Computed values

* orthorhombic Cd4Co (space group Ibam): PBEsol+DMFT largest lasting magnetic moment of any d shell in the paramagnetic regime 0.708 μB, largest instantaneous d-shell magnetic moment 1.460 μB, effective mass enhancement 2.063